DFT results

r2SCAN run on Al2O5Zr (No. 63) finished: ω_max(Γ) of the simulation cell = 857.0 cm-1
PET-MAD-S 1.6 (machine-learned potential) run on AsBi2Ga2In (No. 119) (remark: metallic, and in good metals electrons carry most of the heat; the lattice part leaves out scattering by electrons, so may be too high) finished: min. optical phonon freq. at Γ (imag. as negative) = 34.38 cm-1, average lattice thermal conductivity at 300 K = 4.758 W/m-K, in-plane (⊥ c) lattice thermal conductivity at 300 K = 5.398 W/m-K, isotropic average of the lattice thermal conductivity tensor at 300 K in the absence of isotopic disorder = 4.779 W/m-K
PET-MAD-S 1.6 (machine-learned potential) run on Hf3Mo (Immm) finished: compression modulus = 113 GPa
HISS+SOC run on CaH4NaRb (No. 107) finished: calculated E_g = 4.58 eV